The reaction As-As + H2 → As-H + H-As of one molecule with one As-As bond in vitreous As₂Se₃ (at one 2.51 Å bond picked for a low transition state and as typical, with the attacked As bonded to 1 Se and 2 As, and the leaving As to 2 Se and 1 As at angles of 89° and 107° to the bond, in the product) was studied in r2SCAN+rVV10 (remark: a learned potential made the glass), where its As–As distance between the attacked center and the leaving atom equals 3.88 Å, its distance between the attacked As and the attacking H of the molecule equals 1.53 Å, its distance between the attacking H of the molecule and the transferred H equals 3.47 Å and its distance between the leaving-group arsenic and the transferring hydrogen equals 1.54 Å.